Computed values

## initially bare bixbyite In2O3(111), after adsorbing 10.1 HF per nm², removal of one surface atom as H2O(g), 1.78 nm² cell
HSE06//r2SCAN+rVV10 results
remark: not checked against measurements; a rebuilt layer, which a real surface needn't reach; an upper bound
removal energy (at the easiest site found, with any ligands taken from the surface): 0.78 eV

## aqueous-phase [WO₂(C₂O₄)(OH)(H₂O)]−, distorted octahedral, singlet, ligand bound by 2 carboxyl O; ligand, in any protonation state: oxalate
ωB97M-V/SMD//B3LYP-D4 with no outer waters results
intrinsic atomic orbital charge on W: 2.06 e
intrinsic atomic orbital charge on the oxalate ligand: -1.36 e
mean intrinsic atomic orbital charge per oxo ligand: -0.71 e
intrinsic atomic orbital charge on the water ligand: 0.13 e
intrinsic atomic orbital charge on the hydroxide ligand: -0.39 e
intrinsic atomic orbital charge on the most positive H: 0.435 e

## Al₄Ca (I4/mmm, #139), point defect Cᵢ
DFT-r2SCAN results
remark: may depend on the cell's size
relaxation volume (180-site supercell): 9.8 Å³
distance from the defect atom to the nearest Al atom: 1.92 Å

## F dopant on the O site at the 180° (010) domain wall in orthorhombic Pca2_1 Hf₀.₅Zr₀.₅O₂, X_2^- mode changes sign across the DW, polar layers unshifted (locally Pbca), [001] layered cation ordering, q = +1, O_4c site at (0.25, 0.25, 0.25) in the nonpolar reference cell, 1 defect/53 Å² of DW, DW motion by O shifts across the cation plane
r2SCAN on r2SCAN+rVV10 geometries results
remark: not checked against measurements; uncorrected for its images' field, which can attract the wall
barrier for the wall to step through the defect (easier direction): 0.865 eV
barrier for the wall to step through the defect (harder direction): 0.901 eV
highest overall climb for the wall to pass the defect (easier direction): 0.904 eV
highest overall climb for the wall to pass the defect (harder direction): 0.919 eV

## Ta5Ga3 (I4/mcm), r2SCAN structure
LAK + Boltzmann transport with a constant relaxation time results
remark: the same calculation in r2SCAN missed its lab check on Hall coefficients for a constant mean free path; so anisotropic that a polycrystal's value can lie far from the mean
ordinary weak-field Hall coefficient at 295 K (negative if electron-like) (field along a): 9.09 ×10⁻¹⁰ m³/C
ordinary weak-field Hall coefficient at 295 K (negative if electron-like) (field along c): 5.17 ×10⁻¹⁰ m³/C
ordinary weak-field Hall coefficient at 295 K (negative if electron-like) (averaged over directions): 7.78 ×10⁻¹⁰ m³/C

## gas-phase dissociative ionization e⁻ + Ru(EtCp)Me(CO) → Ru(EtCp)Me⁺ + CO + 2 e⁻
B2GP-PLYP-D3(BJ)//ωB97X-D3(BJ) results
remark: not checked against measurements
thermochemical threshold energy at 0 K: 8.92 eV

## TiC (100), bare, reaction MoCl5 → MoCl4* + Cl*, surface cell area 1.21 nm²
rev-vdW-DF2//r2SCAN+rVV10 results
remark: not checked against measurements
reaction energy (from the separated reactants to the adsorbed products): -4.28 eV

## H-terminated Si₀.₇₅Ge₀.₂₅(001)-(2×1) apart from the reaction site, pseudomorphically strained to Si (−1.0%), reaction Cl* + H* → HCl(g) (recombinative desorption) at neighbouring atoms of two dimers in one row (Si-Cl and Si-H), 2.36 nm² supercell
RPBE//r2SCAN+rVV10 results
remark: not checked against measurements; one random arrangement of the alloy
reaction energy (to the separated products): 2.78 eV

## OH-terminated amorphous SiO₂ (4.1 OH nm⁻²), reaction [C5H9O2]* + HfCl4 → Cl* + [C5H9O2]HfCl3 at a full inhibitor layer of pivalic acid (bound by tBuCOOH + OH* → C5H9O2* + H2O; 2.8 per nm²), surface cell area 1.45 nm²
r2SCAN+rVV10 results
remark: not checked against measurements; one patch of a glass that a learned potential made; the slab has a lower form
reaction energy (from the separated reactants to the adsorbed products): -0.63 eV
reaction energy (from the separated reactants to the separated products): 0.26 eV

## reaction CO* → C* + O* on Si-terminated C54-TiSi2(111)
rev-vdW-DF2 results
remark: this method missed its lab check; the surface itself rearranges; a much lower path may exist; only an estimate, as no saddle converged
activation barrier from the adsorbed reactant: 1.01 eV
energy of the transition state relative to the gas-phase reactant: -0.32 eV

## bare W(110) slab, reaction HfCp(NMe2)3 → C11H22HfN3* + H* (by C-H scission; HfCp(NMe2)3 = (cyclopentadienyl)tris(dimethylamido)hafnium) at a full inhibitor layer of butylamine (bound by BuNH2 → C4H10N* + ½ H2; 6.1 per nm²), in-plane cell area 1.48 nm², pressure of the gas 10 Pa
transition-state theory on r2SCAN+rVV10 results
remark: not checked against measurements; from a constrained structure, not a true saddle; the inhibitors move aside, over an unknown barrier; with estimated vibrations
Arrhenius activation energy of the reaction from the adsorbed state (250 °C): 7.55 eV
log10 of the prefactor of the reaction from the adsorbed state in s⁻¹ (250 °C): 8.2
log10 of the rate constant of the reaction from the adsorbed state in s⁻¹ (250 °C): -64.5
log10 of the reaction probability per collision (250 °C): -78.7

## bcc Mo Σ9 (221)[11̄0] symmetrical tilt grain boundary containing Ru, substitutional at Mo site, 3.36 solute atoms/nm²
PBEsol + Landauer transport results
remark: the same calculation in r2SCAN missed its lab check on pure metals' clean boundaries; may not be converged
specific resistance added to the clean boundary's: 0.006 fΩ m²
specific resistance: 0.852 fΩ m²
mean electron reflection probability: 51.3 %
Landauer conductance per area: 0.6024 ×10¹⁵ S/m²

## gaseous Rh(SiH3)2(acac), acac: acetylacetonate
ωB97X-D3(BJ) results
remark: a species has a lower, rearranged form
dipole moment: 2.16 D

## hydroxylated m-ZrO₂(1̄11) with 4.5 bridging OH/nm², reaction O-H* + Ru(tmm)(CO)3 → O-Ru(CO)3(tmm·H)* (Ru(tmm)(CO)3 = tricarbonyl(trimethylenemethane)ruthenium) at a full inhibitor layer of butylphosphonic acid (bound by BuPO3H2 + OH* → PC4H10O3* + H2O; 4.5 per nm²), less one molecule per cell,, surface cell area 1.33 nm²
rev-vdW-DF2//r2SCAN+rVV10 results
remark: not checked against measurements; a higher saddle may lie on the way; from a constrained structure, not a true saddle; the reference layer relaxed to a lower form; the true top may be higher
transition-state energy (relative to the separated reactants): 2.89 eV
activation barrier (from the adsorbed state): 3.35 eV
shift of the transition-state energy by the inhibitor (inhibited less uninhibited surface, each at its best site): 2.50 eV

## Ir (Fm3̄m, #225), Sn_Ir at the ISF on the (111) plane
PBEsol on r2SCAN geometries results
remark: not checked against measurements
segregation energy (on the site nearest the fault plane, negative if bound): -0.275 eV

## clean (2×2)-reconstructed GaN(0001) with gallium adatoms, reaction SiH4(g) → SiH3* + H* (dissociative adsorption; SiH3 goes to the Ga adatom and H to the Ga rest atom) at an adatom and the nearest rest atom (bare Ga and bare Ga), 1.05 nm² supercell
r2SCAN+rVV10 results
zero-point correction to the adsorption energy before reaction: 0.03 eV

## SiN:H (Si-rich, amorphous, H content 13 at.%, model Si₅₂N₅₆H₁₆), reaction Si-N + NH3 → Si-NH2 + H-N of one molecule with one Si-N bond, attack at Si bearing 1 H and 3 N, one 1.71 Å bond chosen as representative, leaving N attached to 3 Si with its other bonds 115° and 118° from it
PBE0-D3(BJ) on r2SCAN+rVV10 geometries results
remark: the same calculation in r2SCAN+rVV10 missed its lab check on reaction energies; the glass is a bond-switching model; other bonds change too; the attacked bond doesn't fully break; includes a lasting rearrangement of the glass
reaction energy (from the free gas and the empty glass, negative if favourable): 1.29 eV

## interstitial O at the coincidence interface of tetragonal MoSi2(110) with β-Si3N4(0001), solute coverage 1 atom per 0.53 nm², 3:1 coincidence cell, 29.9° rotation, Si₃N₄ strained 3.1% and 2.8%
DFT-r2SCAN results
remark: not checked against measurements; an idealized interface, with no sites tried inside the Si3N4; the fracture surfaces are metastable
free-surface segregation energy from an interstitial site in bulk MoSi2 (negative if bound) (solute on the MoSi2 fracture surface): -4.63 eV

## Rh (Fm3̄m, #225), (001)[100] shear loading, all other σ_ij = 0
DFT-r2SCAN results
distance between the Rh-Rh neighbours that the load stretches most (at 0% shear strain): 2.687 Å
distance between the Rh-Rh neighbours that the load stretches most (at 1.4% shear strain): 2.707 Å
distance between the Rh-Rh neighbours that the load stretches most (at 3.5% shear strain): 2.738 Å
distance between the Rh-Rh neighbours that the load stretches most (at 7% shear strain): 2.796 Å
distance between the Rh-Rh neighbours that the load stretches most (at 10.5% shear strain): 2.865 Å
distance between the Rh-Rh neighbours that the load stretches most (at 12.2% shear strain): 2.903 Å

## wurtzite-type GaN with yttrium substituted on 25% of the cation sites, cell and ions relaxed to zero stress, single Ga₃₆Y₁₂N₄₈ SQS cell
r2SCAN+rVV10 results
remark: the same calculation in HSE06 missed its lab check
calculated band gap (counting any defect levels): 2.25 eV

## amorphous In-Ga-Zn oxide (In:Ga:Zn = 2:1:2), Zn atom (bonded to 4 O; 3.21 Å from the defect) at interstitial H (charge -1; as H on metal; nearest metals In at 1.9 Å, In at 2.0 Å, Zn at 3.1 Å, Zn at 3.2 Å and In at 3.3 Å)
DFT-r2SCAN results
remark: such values missed their lab check; a learned potential made the glass; the structure isn't a minimum in HSE06; usually not the lowest form at this charge
quadrupole coupling C_Q of ⁶⁷Zn: 26.7 MHz
field-gradient asymmetry η: 0.47

## freestanding corundum-type Al₂O₃ (α phase, R3̄c) nanosheet with (011̄2) faces and a thickness of 8 cation layers, indexed with a = 4.8 Å, b = 4.8 Å, c = 13.0 Å, coverage of 1 NH₃ per 24 Å² on each surface
r2SCAN+rVV10 results
remark: the same calculation in HSE06 missed its lab check; sensitive to the arrangement of H; the k-mesh can miss a band edge
ionisation energy (from the bulk band edge, mean of both faces): 4.74 eV

## aminated monoclinic HfO2(001), with 3.8 bridging NH2 and 3.8 bridging OH per nm², after adsorbing 1.9 HF per nm², 1.05 nm² cell
r2SCAN+rVV10 results
remark: a rebuilt layer, which a real surface needn't reach; the starting surface has a lower form
mean Bader charge before the modification (surface N bonded to 1 H of the added atoms): -1.33 e
mean Bader charge after the modification (surface N bonded to 1 H of the added atoms): -1.14 e
mean length of the intact back bonds to Hf before the modification (surface N bonded to 1 H of the added atoms): 2.200 Å
mean length of the intact back bonds to Hf after the modification (surface N bonded to 1 H of the added atoms): 2.375 Å

## polar orthorhombic (Pca2_1) ZrO₂, Sn on 3.12% of cation sites, uncompensated O vacancies on 3.12% of O sites, zero external stress, one special quasi-random Zr₃₁SnO₆₂ cell, domain-wall-free switching with interchange of the spacer and polar layers
DFT (LDA) results
remark: not checked against measurements
switching barrier: 28.0 meV per formula unit
energy of the reversed state relative to the start, with the dopants left in place: -0.1 meV per formula unit
spontaneous polarization (half the charge switched along c): 54.5 μC/cm²

## bare Si(100), with buckled dimers (p(2×2)), C atom (bonded to 3 H and C; one of 2 alike) of intact adsorbed iPrOH, coverage 0.85 per nm²
PBEsol ΔSCF on r2SCAN+rVV10 geometries results
core-level C 1s binding energy (from the vacuum level of the adsorbate-free surface, calibrated to one measured line): 290.45 eV

## gas-phase reaction TaF4(NHMe) → TaF4 + NHMe
CCSD(T)//PBE0-D3(BJ) results
remark: not checked against measurements
bond dissociation enthalpy at 298 K: 392.5 kJ/mol

## zinc-blende-type AlN alloyed with Zn and Zr at cation fractions of 12.5% and 12.5%, respectively, cell and ions relaxed to zero stress, single Al₃₆Zn₆Zr₆N₄₈ SQS cell
r2SCAN+rVV10 results
volume per cation site: 22.30 Å³

## oxygen-deficient m-ZrO₂, S.G. P21/c, 1.56% of the oxygen sublattice vacant without charge compensation, in-plane lattice fixed to that of the (001)-oriented polar phase under 0% biaxial strain, own lowest-energy orientation, Zr₃₂O₆₃ supercell
HSE06 on r2SCAN+rVV10 geometries results
remark: not checked against measurements
calculated band gap (counting any defect levels): 2.19 eV

## polar orthorhombic (Pca21) ZrO₂ with Ga on 3.12% of the cation sites and Ta on 3.12% of the cation sites, cell and ions relaxed to zero stress, single Zr₃₀GaTaO₆₄ SQS cell
DFT-PBEsol results
remark: not checked against measurements
calculated band gap (counting any defect levels): 3.61 eV

## isolated slab of 6 cation layers cleaved from bulk rutile TiO₂ (P42/mnm) along the (100) plane, zero adsorbate coverage
r2SCAN+rVV10 results
remark: not checked against measurements
surface energy (mean of both faces): 1.16 J/m2
magnitude of the difference between its faces' vacuum levels: 0.00 eV

## surface reaction CH₂C* → CHC* + H* on the Si-terminated PtSi(011) surface (axes b < a < c)
harmonic transition-state theory on r2SCAN+rVV10//rev-vdW-DF2 results
remark: the same calculation in rev-vdW-DF2 missed its lab check on barriers
log10 of the backward rate constant in s⁻¹ (300 °C, per site at unit coverages): 3.0

## the reaction BHOC(CH3)(CHC(CH3)(O))* → BOC(CH3)(CHC(CH3)(O))* + H* on Co(0001)
rev-vdW-DF2 results
B-H distance in the transition state (breaking bond): 1.92 Å
magnitude of the transition state's imaginary frequency (rigid slab): 604 cm-1
net Bader charge on the adsorbate in the transition state: -0.80 e
zero-point correction to the forward barrier: -0.10 eV